DFT results

Task: estimate the PBEsol result for the band of the Si-O stretch of O bonded to Hf and Si (mixed with the symmetric Hf-O stretch of O bonded to Hf and Si; motion of the slab's own bonds; the higher in wavenumber of 2 such; one mode per cell) at the reacting site before the step (O)2HfCl2* + H2O → (O)2HfCl(OH)* + HCl (earlier: HfCl4 binds at O-H and loses Cl as HCl, then the grafted group loses Cl as HCl to another O-H) on amorphous SiO2 with a surface OH density of 4.1 nm⁻² (1.5 nm² per periodic cell) (remark: one small patch, and a learned potential made the glass).
Answer: d_avg of the bonds involved in the stretching mode 1.610 Å